First-principles data

Task: estimate the HSE06 on r²SCAN+rVV10 geometries result for an unsupported 8-cation-layer HfO2 (-101) slab cleaved from the monoclinic P21/c phase (in-plane cell optimized, areas taken as A0 (as cut), no surface passivation) (remark: this method missed its lab check; the k-mesh can miss a band edge).
Answer: mean bulk-based ionization potential (IP) of the top and bottom surfaces 7.82 eV

Task: estimate the HSE06 on r²SCAN+rVV10 geometries result for a Pca2_1 Hf0.5Zr0.5O2 (010) slab in vacuum (6 cation layers) (polar c axis, alternating Hf and Zr planes, under -1.5% biaxial strain, clean surfaces) (remark: not checked against measurements; the k-mesh can miss a band edge).
Answer: ionization energy averaged over both surfaces 8.11 eV, electron affinity referenced to the mean vacuum level of the two surfaces 2.73 eV and calculated band gap Eg (counting any surface states) 5.4 eV